Computed values

| compound | space group | system | functional | remark | surface energy [J/m²] |
|---|---|---|---|---|---|
| (001)-oriented Ag2Cd2GaAsSe6 surface | Cm | - | DFT-r2SCAN | - | 0.24 |
| (10-13)-oriented NaIrSe2 surface | P-3m1 | - | r2SCAN+rVV10 | - | 0.83 |
| (210)-oriented Ti2C surface | P42/mnm | - | DFT-r2SCAN | - | 2.29 |
| (110)-oriented Cs4Cd2GeSiTe8 surface | P-42m | - | r2SCAN+rVV10 | - | 0.26 |
| (10-1)-oriented LiY2S3 surface | C2/m | - | DFT-r2SCAN | - | 0.58 |
| (331)-oriented TiRuIrAl surface | F-43m | - | DFT-r2SCAN | may be polar | 3.08 |
| (001)-oriented ScNb13N surface | P4/mmm | - | DFT-r2SCAN | - | 1.92 |
| (010)-oriented Pb2GeTa4O13 surface | P21 | - | DFT-r2SCAN | may be polar | 1.11 |
| (10-14)-oriented Sc7As4Te3 surface | R-3m | - | DFT-PBEsol | - | 1.00 |
| (01-13)-oriented Pt2In2As surface | P3m1 | - | DFT-r2SCAN | perhaps lowered by a distortion | 0.54 |
| (100)-oriented LiCu2Zn2Al7 surface | P4/mmm | - | DFT-r2SCAN | - | 1.01 |
| (10-11)-oriented AcBeSi surface | P63/mmc | - | DFT-r2SCAN | - | 1.19 |
| (01-18)-oriented Mg3VS4 surface | R-3m | - | r2SCAN+rVV10 | - | 0.70 |
| (10-13)-oriented CsCu3Se3 surface | P63/mcm | - | r2SCAN+rVV10 | perhaps lowered by a distortion | 0.19 |
| (101)-oriented CsAgF2 surface | P4/mmm | - | DFT-r2SCAN | - | 0.21 |
| (01-12)-oriented Ho6WN6F6 surface | R-3 | - | DFT-r2SCAN | perhaps lowered by a distortion | 1.01 |
| (10-11)-oriented Ga3AsS3 surface | P63mc | - | r2SCAN+rVV10 | - | 0.79 |
| (111)-oriented Re3Ni surface | Pm-3m | spin-paired calculation | DFT-r2SCAN | - | 2.68 |
| (01-15)-oriented shandite-type Pd3Pb2S2 surface | - | - | DFT-r2SCAN | - | 0.59 |
| ScWN3 | R3c | (11-26) surface | DFT-r2SCAN | - | 1.66 |
| Tm5As2S4 | P2/m | (211) surface | DFT-r2SCAN | - | 0.65 |
| Ca5P8 | C2/m | (11-2) surface | DFT-r2SCAN | - | 0.81 |
| CaAuSn | F-43m | (211) surface | DFT-r2SCAN | perhaps lowered by a distortion | 0.86 |
| TiTaO3N | P21 | (11-1) surface | DFT-r2SCAN | - | 1.26 |
| (010)-oriented ordered Cu2Te2.5Se0.5 surface | Pmmn | - | DFT-r2SCAN | - | 0.25 |
| (11-3)-oriented Rb2HgZn2GeTe6 surface | C2/c | - | DFT-r2SCAN | perhaps lowered by a distortion | 0.26 |
| (210)-oriented pyrite-type MgTe2 surface | - | - | r2SCAN+rVV10 | - | 0.54 |
| (100)-oriented BeB2CN4 surface | Pmn21 | - | DFT-r2SCAN | - | 1.95 |
| CuMgHg2GaTe5 | C2 | (010) surface | DFT-r2SCAN | - | 0.13 |
| (22-1)-oriented Ba9La2Ti12O36 surface | Cm | - | DFT-r2SCAN | - | 1.01 |
| (110)-oriented LiTl2FeF6 surface | Fm-3m | - | DFT-r2SCAN | - | 0.30 |
| (110)-oriented Mg4Pt2H surface | I-42m | - | DFT-PBEsol | - | 1.02 |